Simulation summary

formula  symmetry  case  theory  remark  result
Nb₅Se₄  I4/m  substitutional vanadium impurity at the Nb site (7-fold site), 1 out of 15  WC  -  density of states N(E) averaged over approximately E_F ± 0.4 eV 0.599 states/eV per atom
CoTa₂  I4/mcm  Ti_Ta center, 1 out of 16  DFT-r2SCAN  -  density of states N(E) averaged over approximately E_F ± 0.4 eV 0.896 states/eV per atom
ordered Sn₀.₁₈₇₅Si₀.₃₁₂₅Ge₀.₅  R3m  -  EV93  -  density of states N(E) averaged over approximately E_F ± 0.4 eV 0.043 states/eV per atom
Zr6TiBi2  P-62m  -  DFT (LDA)  -  density of states N(E) averaged over approximately E_F ± 0.4 eV 0.810 states/eV per atom
La6BiO12  R-3  -  DFT-HSE06  -  density of states N(E) averaged over approximately E_F ± 0.4 eV 0.706 states/eV per atom
W₄VCN₄  P3m1  neutral W_V center, 40-atom supercell  DFT-PBEsol  -  density of states N(E) averaged over approximately E_F ± 0.4 eV 0.412 states/eV per atom
Sn₄Zr₅  P6₃/mcm  Ti_Zr center (7-fold site), 1 out of 20  DFT-PBEsol  -  density of states N(E) averaged over approximately E_F ± 0.4 eV 0.604 states/eV per atom
InZr₆C  R3̄  -  optB88-vdW  -  density of states N(E) averaged over approximately E_F ± 0.4 eV 1.018 states/eV per atom
Al₃AuY₃Si₂  P31m  -  DFT-HSE06  -  density of states N(E) averaged over approximately E_F ± 0.4 eV 0.355 states/eV per atom
Co₂Fe₂Mn  P3m1  Al_Co center (site 4 of 4), 6.25% Al-doped  DFT-PBEsol  doubtful  density of states N(E) averaged over approximately E_F ± 0.4 eV 1.296 states/eV per atom; spin polarisation near the Fermi level 3.08 %
SnZnMg  Cmc2₁  Co_Zn center, 1 out of 8  DFT-HSE06  -  density of states N(E) averaged over approximately E_F ± 0.4 eV 0.230 states/eV per atom
YCu6Ga6  C2/m  Zn substituting for Ga (site 3 of 3), 1 in 12  DFT-HSE06  -  density of states N(E) averaged over approximately E_F ± 0.4 eV 0.210 states/eV per atom
GaNiAg₂F₈  Cmmm  Cd_Ag center, 1 out of 4  HISS  -  density of states N(E) averaged over approximately E_F ± 0.4 eV 0.000 states/eV per atom; total spin moment m_s of the cell 3 μB; maximum site-projected spin moment 1.809 μB
B20 AlPt  P2₁3  Sn_Pt center, 1 out of 16  DFT-HSE06  -  density of states N(E) averaged over approximately E_F ± 0.4 eV 0.194 states/eV per atom
W₃NbCN₃  Cm  -  r2SCAN-L  -  density of states N(E) averaged over approximately E_F ± 0.4 eV 0.376 states/eV per atom
Al₆CuAg  Fm3̄m  neutral Oᵢ center, 32-atom supercell  DFT (LDA)  -  density of states N(E) averaged over approximately E_F ± 0.4 eV 0.346 states/eV per atom
FeTi₃S₆  P3̄1c  neutral Tiᵢ center, 40-atom supercell  DFT-PBEsol  -  density of states N(E) averaged over approximately E_F ± 0.4 eV 0.680 states/eV per atom; spin polarisation near the Fermi level -4.97 %; total spin moment m_s of the cell 5.696 μB; maximum site-projected spin moment 2.227 μB
Mg4Y5Ag  P4/mmm  -  DFT-HSE06  -  density of states N(E) averaged over approximately E_F ± 0.4 eV 0.778 states/eV per atom
FeRuY₂Si₂  P4̄m2  Ge_Si center, 1 out of 8  DFT-HSE06  -  density of states N(E) averaged over approximately E_F ± 0.4 eV 0.482 states/eV per atom
Ag₃SrSe₃  R3̄  -  TASK  -  density of states N(E) averaged over approximately E_F ± 0.4 eV 0.666 states/eV per atom
Cu₆Mg₆Ca  P6/mmm  -  DFT-HSE06  -  density of states N(E) averaged over approximately E_F ± 0.4 eV 0.340 states/eV per atom
Al₄Cu₂NiIr  Cmm2  neutral Vac_Ni center, 32-atom supercell  AM05  -  density of states N(E) averaged over approximately E_F ± 0.4 eV 0.297 states/eV per atom
HfTe2Se  Pm  -  r2SCAN+D3(BJ)  -  density of states N(E) averaged over approximately E_F ± 0.4 eV 0.222 states/eV per atom; G_H 18.61 GPa; E_VRH 47.10 GPa; highest zone-center phonon frequency of the computed cell 237.6 1/cm; ΔH_mix relative to HfTe₃ (P1̄) and HfSe₃ (P1̄) 18.49 meV per atom; Poisson's ratio (Voigt–Reuss–Hill average) 0.266
Cu₂Y₂Mg₃  Cmmm  -  HISS+SOC  doubtful: it relaxed to a cell whose proportions differ from the given one's by over 8%  density of states N(E) averaged over approximately E_F ± 0.4 eV 0.457 states/eV per atom